First-principles data

| crystal | system | functional | length of the new Hf-Ge bond in the product [Å] |
|---|---|---|---|
| Ge(100)-(2×1) with two H per dimer, one on each dimer atom | reaction Ge-H* + Hf(NMe2)4 → Ge-Hf(NMe2)3* + HNMe2 (Hf(NMe2)4 = tetrakis(dimethylamido)hafnium), 1.28 nm² cell | r2SCAN+rVV10 | 2.78 |